Calculated properties

ZnNaCs₂F₆ in Fm3̄m by HSE06 -> calculated band-gap energy 0.00 eV
carbon dioxide (CO₂) in Cmce by RPA@r2SCAN -> formation energy per atom -1.37 eV atom⁻¹